Computed values

LDA + Kubo-Greenwood on PBEsol geometries gives randomly placed Re atoms on Al sites in Re2Al (I4/mmm) (6.2 per 100 lattice sites, or 19% of the Al sites, atoms at rest, averaged over directions) (remark: not checked against measurements) a ρ0 of 124 μΩ-cm and a residual resistivity per unit defect concentration of 20 μΩ cm per % of sites.

transition-state theory on HSE06-D3(BJ)//r²SCAN+rVV10 gives the reaction aniline → NHPh* + H* (by N-H scission) on amorphous HfO2 with a surface F density of 6.7 nm⁻² (1.19 nm² cell, gas at 10 Pa) (remark: r2SCAN+rVV10 missed its lab check on sticking probabilities; includes a rearrangement of the surface; one patch of a glass that a learned potential made; the product can fall back, so it assumes a further step that takes 1 s; the slab has a lower form; with estimated vibrations) a log10 of net reaction events per site per second at 150 °C, disregarding competing reactions of -14.3, a log10 of net reaction events per site per second at 250 °C, disregarding competing reactions of -11.7, a log10 of net reaction events per site per second at 350 °C, disregarding competing reactions of -11.0 and a log10 of net reaction events per site per second at 450 °C, disregarding competing reactions of -11.4.

r2SCAN meta-GGA predicts that O_i in a-In-Ga-Zn-O (In:Ga:Zn = 1:1:4) (charge -1, with O bonded to Zn at 1.96 Å, Zn at 2.07 Å, In at 2.14 Å) (remark: a learned potential made the glass) has a QTAIM charge of that O atom of -0.99 e.

RPBE//rev-vdW-DF2 predicts that the reaction CH3CCH2* → CH3CCH* + H* on Si-terminated C49-TiSi2(021) (axes a < c < b) (remark: not checked against measurements) has a ΔEr (each adsorbed species calculated separately) of -0.02 eV.

r²SCAN+rVV10 predicts that bilayer SnSe2 in antiparallel alignment as it slides from the AbC AcB to the AbC BaC configuration (at -2% biaxial strain, sites lettered from the bottom, anions in capitals) (remark: not checked against measurements) has a line energy of a shear domain wall in the Frenkel-Kontorova model of 0.741 eV/nm, a tensile domain wall energy (Frenkel-Kontorova model) of 1.226 eV/nm and a Frenkel–Kontorova width of a tensile-type domain wall of 6.59 nm.

r²SCAN+rVV10 predicts that Zr(NMe2)4 adsorbed on TiN(111), with a full layer of O in the places of the next N (coverage 0.68 per nm², intact) (remark: partly dissociated, with a bond stretched by over 18%; an idealized termination; at best metastable, as a reacted form is lower in r2SCAN+rVV10; a bond of the surface opens) has an E_def,surf of 3.19 eV, an energy cost of distorting the adsorbate from its free geometry to its adsorbed geometry of 3.26 eV, an interaction energy between the distorted adsorbate and distorted surface of -8.91 eV and an E_ads,nl (nonlocal dispersion part of the adsorption energy) of -0.91 eV.

DD-r²SCAN predicts that a vacancy of Zn in wurtzite ZnO (P63mc) (in its lowest form at each charge) (remark: not checked against measurements) has a P_min (q = -1, EF at VBM), lowest principal value of the elastic dipole tensor Pij (P > 0 for expansion) of 2.0 eV, a P2 (principal elastic dipole components ordered P1 ≤ P2 ≤ P3, positive = expansive), q = -1, EF = E_VBM of 2.5 eV and a P1 in the -1 charge state for EF = Ev (elastic dipole principal values ordered P1 ≥ P2 ≥ P3, positive for dilatation of the crystal) of 2.6 eV.

PBEsol ΔSCF on r²SCAN+rVV10 geometries predicts that an O atom (in a molecule with no bond to the surface; bonded to C; accepting 2 H bonds from O) of intact adsorbed acetylacetone (enol) on α-cristobalite SiO2(101) surface with 4.9 single silanol groups per nm² (coverage 0.61 per nm²) (remark: not checked against measurements) has an O 1s core-level shift vs. C-bonded O in gaseous Hacac of 0.58 eV.

ωB97M-V//ωB97X-D3(BJ) gives gaseous Pt(CO)3 (name: tricarbonylplatinum) an adiabatic IE of 8.40 eV.

binary-encounter-Bethe (BEB) theory on Hartree-Fock orbitals with an ωB97M-V threshold gives gaseous Hf(NMe2)2 (name: bis(dimethylamido)hafnium) (remark: not checked against measurements; Hartree-Fock's electronic state may differ from DFT's) an electron-impact total ionization cross section (TICS) at 50 eV of 20.4 Å², an electron-impact total ionization cross section (TICS) at 70 eV of 21.1 Å², an electron-impact total ionization cross section (TICS) at 100 eV of 20.2 Å², an electron-impact total ionization cross section (TICS) at 200 eV of 15.8 Å², an electron-impact total ionization cross section (TICS) at 500 eV of 9.20 Å² and an electron-impact total ionization cross section (TICS) at 1000 eV of 5.56 Å².

r²SCAN on r²SCAN+rVV10 geometries gives a theta-Al2O3 (100) slab model (space group C2/m, 6 cation layers, no substrate) (indexed on a 11.8 × 2.9 × 5.6 Å cell, 2×1 cell, with 2 H2O taken up on each face per 33 Å² cell) (remark: not checked against measurements) an energy relative to bulk corundum (α phase, R-3c) and isolated H2O at 0 K of 62.3 meV per cation and an energy of the crystal that it was cut from relative to the bulk α (corundum, R-3c) phase of 54.6 meV per cation.

ωB97M-V/SMD//B3LYP-D4 predicts that the breaking of the Y-O bond in a cluster model of Y2O3, Y(OH)2(H2O)-OY(OH)2(H2O), on reaction with HF in the aqueous phase (3 further explicit waters, etchant at 1 mol/L, a path on which the metal first binds the new group) (remark: this method missed its lab check; the change with temperature is unreliable; the metal has fewer neighbors than in many solids, so may react far more easily than its film; the metal may hold too few waters; ωB97M-V's barriers on metals are below measured ones; forms with a further bridge, which can be much lower, were left out) has a ΔG‡(80 °C, largest rise from reactants or any earlier minimum) of 41.7 kJ/mol and a common logarithm of the transition-state theory (TST) rate per bond per second in 1 molar etchant at 80 °C of 6.7.

HSE06 hybrid DFT gives Ti on Al's site in GaAl7N8 (Cm) (an ordered alloy, on the 4b site with 4 N neighbours at a mean 1.89 Å) (remark: less sure for a partly filled d or f shell; the host's gap may be too narrow; this method missed its lab check) a charge-state transition level (+1/0) referenced to the VBM of 3.51 eV, a charge-state transition level (+1/0) under the CBM of 1.72 eV, a charge-state transition level (0/-1) referenced to the VBM of 4.88 eV and a charge-state transition level (0/-1) under the CBM of 0.35 eV.

DFT (PBEsol) predicts that Ce-doped polar orthorhombic ZrO2 (Pca2₁) with Ce on 6.25% of cation sites (clamped to the polar phase's (111) plane at 0% biaxial strain, in its own lowest orientation, one quasi-random Zr30Ce2O64 cell) (remark: not checked against measurements) has a shortest pseudocubic lattice parameter of 5.081 Å, a middle pseudocubic lattice parameter of 5.102 Å and a maximum pseudocubic lattice parameter of 5.270 Å.

harmonic transition-state theory on r²SCAN+rVV10//rev-vdW-DF2 predicts that the reaction Al(N(CH3)2)* → Al* + N(CH3)2* on Al-terminated γ-TiAl(110) (remark: the same calculation in rev-vdW-DF2 missed its lab check on barriers; the slab's lower magnetic state isn't used) has a log10 kf(200 °C) in s⁻¹ of 1.8, a log10 kf(300 °C) in s⁻¹ of 3.9, a log10 kf(400 °C) in s⁻¹ of 5.4 and a log10 of the backward rate constant in site⁻¹ s⁻¹ at 300 °C and unit coverages of 8.4.

DD-PBE0 on HSE06 geometries predicts that Al(Zr) in monoclinic ZrO2 (charge 0, spin 1/2, about C1 symmetry, nucleus: O with 3 Zr at 2.05 to 2.20 Å, 2.77 Å from the atom with the most spin) (remark: a lower, rearranged state exists; the sign means little, as η is near 1) has a ¹⁷O CQ of 1.04 MHz.